[r²SCAN+rVV10] SrAl4S7 (C2/c): calculated energy gap = 3.27 eV